{"formula": "TaAs", "sg": "#109", "case": "freestanding (001) thin film (t = 0.59 nm), 4-atomic-layer slab, asymmetric termination, ordered F adsorption on the Ta-terminated top side at a coverage of 8.4 × 10¹⁴ atoms/cm²", "xc": "r2SCAN", "height of F above the film's highest atom [Å]": 1.87, "shortest distance from adsorbed F to Ta [Å]": 1.87}
{"formula": "NiSi", "sg": "#62", "case": "freestanding (100) thin film (t = 1.28 nm), 20-atomic-layer slab, Si-terminated on both sides, unrelaxed spacing of 0.87 Å to the subsurface Ni layer, ordered F adlayer of 5.4 atoms/nm² on the top surface", "xc": "r2SCAN", "height of F above the film's highest atom [Å]": 1.54, "shortest distance from adsorbed F to Si [Å]": 1.60}